DFT results

InGaZnO4 (amorphous, quench rate = 3 K/ps), metal with a share of the trapped electrons at interstitial H (charge -1; with two electrons trapped on metals); HSE06 ΔSCF on r²SCAN geometries (remark: not checked against measurements; a learned potential made the glass; some sites may ionize in a larger cell; some sites aren't minima in HSE06; most sites include a lasting rearrangement of the glass; most sites are probably less stable than at charge +1); 1-standard-deviation spread of the In 3d XPS chemical shift over the 28 sites at which that atom is indium: 0.37 eV